Co5Ni2Rh2 (P-1) / DFT (r2SCAN) / Co 3d partial density of states at the Fermi level per eV per Co atom 0.87 / Ni 3d partial density of states at the Fermi level per eV per Ni atom 0.73 / Rh 4d partial density of states at the Fermi level per eV per Rh atom 0.66
HoAu3Al7 (R-3c) / DFT (r2SCAN) / C11 185 GPa / C12 75.9 GPa / C13 67.7 GPa / C33 245 GPa / C44 82.8 GPa / C14 -2.0 GPa
NiAgSb2 (P-3m1) / DFT (r2SCAN) / Vzz(Sb) 5.92 ×10²¹ V/m² / EFG asymmetry parameter η at the Sb site 0.00 / magnitude of e²qQ/h at the Sb site 77.8 MHz / frequency of the uppermost Sb NQR line 23.3 MHz
ScRhAl (Imma) / DFT (r2SCAN) / width of the energy range where the principal components of Re ε differ in sign 0.00 eV / mean imaginary part of the interband dielectric function from 800 to 2500 nm 35
K2HfS3 (Cmcm) / hybrid DFT (HSE06) / calculated smallest direct band-gap energy Eg,dir 2.70 eV / calculated fundamental gap including spin–orbit effects 2.70 eV / calculated direct band gap with SOC 2.70 eV
ZnGa2S4 (R-3m) / hybrid DFT (HSE06) / calculated band-gap energy 2.15 eV
MgNiP2O7 (C2) / r²SCAN+U / Vzz(Mg) 2.02 ×10²¹ V/m² / EFG asymmetry parameter η at the Mg site 0.20 / magnitude of e²qQ/h at the Mg site 9.73 MHz / frequency of the uppermost Mg NQR line 2.90 MHz / Vzz(Ni) 3.57 ×10²¹ V/m² / EFG asymmetry parameter η at the Ni site 0.16
CaLaGa (P63/mmc) / DFT (r2SCAN) / CIE L* 80 / a* -2 / CIELAB b* 1 / colour coordinate C* (CIELAB) 2
Pb2HgCrO6 (P-1) / r²SCAN+rVV10 / effective mass of holes at 15° to the c-axis 1.9 m_0 / hole eff. mass (5° from a) 2.5 m_0 / effective mass of holes at 15° to the ac-plane normal 7.1 m_0
FeZn5 (Cm) / DFT (r2SCAN) / ⟨q_Bader⟩(Fe) 0.08 e / ⟨q_Bader⟩(Zn) -0.02 e
AgCuIn2S4 (I-4) / DFT (r2SCAN) / bulk modulus 66 GPa
LaYPd2 (Amm2) / DFT (r2SCAN) / C44 22.9 GPa / C55 34.8 GPa / C66 28.4 GPa